Simulation summary

With r²SCAN+D3(BJ)-ATM+SOC, we obtain for Sc_Ti in L21 TiPd2Al (site fraction 1/8) a substitution energy of -0.9 eV.
Calculations on the (001) surface of NpSe in Fm-3m (11.4 Å film) with r2SCAN (remark: doubtful: the cells may be in different spin or electronic states, so their differences needn't come from the stated change) yield an electronic density of states near the Fermi level (within about 0.2 eV) of 1.012 states/eV per atom and an electron spin polarization in an energy window around E_F of 66.46 %.
With LDA, we obtain for MnSbS2Cl in Pnma (remark: not the ground state) a calculated largest energy gap near the Fermi level of 0.681 eV and a calculated E_gap (HOMO-LUMO) of 0.681 eV.
With HSE06, we obtain for the (10-10) facet of YPtSn in P-62m (film 19.3 angstroms in thickness) (remark: doubtful: it includes the strain energy of another functional's geometry) a surface energy γ of 1.4 J m⁻².
Calculations on neutral La_Y (site 1 of 2) in LaY3As4 in Cmmm (32-atom simulation cell) with LDA yield an electronic density of states near the Fermi level (within about 0.4 eV) of 0.139 states/eV per atom.
Calculations on Ti5Fe4Ga in P4/mmm with SevenNet-0 (machine-learned potential) yield a volume of 14 A^3/atom.
Calculations on BaSrTaNbO6 in F-43m with HSE06 yield an electronic density of states near the Fermi level (within about 0.4 eV) of 0.226 states/eV per atom.
With r²SCAN+rVV10, we obtain for TiV3 in Cmcm an E_form of 0.1 eV atom⁻¹.
Calculations on As substituting for Te (site 2 of 3) in Hf2STe3 in Pm (1 in 12) with rVV10 yield a substitution energy of 0.8 eV.
Calculations on the (110) facet of Na2AgCl3 in I4/mmm (film 11.1 angstroms in thickness) with WC (remark: doubtful: it includes the strain energy of another functional's geometry) yield a surface energy γ of 0.2 J m⁻².
With MACE-MPA-0+D3(BJ) (machine-learned potential), we obtain for the (110) surface of NbN in I41md (7.1 Å film) a surface energy γ of 3.3 J m⁻².
With PBEsol, we obtain for the (010) facet of monoclinic RuP4 (film 4.7 angstroms in thickness) a conduction band minimum below the vacuum level of 5.0 eV.
With HISS, we obtain for the (010) facet of Li2TlCl3 in Immm (film 7.7 angstroms in thickness) a conduction band minimum below the vacuum level of 2.7 eV.
With PBEsol, we obtain for the (10-10) surface of MnFeSi in P-62m (5.5 Å film) an E_vac − E_F of 4.6 eV.
With r²SCAN+rVV10, we obtain for neutral Hf_Cr in Hf2ZrCr2N5 in R-3m (40-atom supercell, referenced to the pure elements) (remark: doubtful: it includes the strain energy of another functional's geometry) a ΔE_f of -2.6 eV.
Calculations on neutral H_i in RbMnO6I in P312 (27-atom supercell, referenced to the pure elements) with LAK (remark: doubtful: it includes the strain energy of another functional's geometry) yield a ΔE_f of 0.1 eV.